Simulation summary

Fe3Pd5 (P4/mmm) | rev-vdW-DF2 | density of states within about 0.4 eV of the Fermi energy 0.809 states/eV per atom | spin polarization ratio near the Fermi energy -50.08 % | largest single-site spin moment (m_max) 2.970 μ_B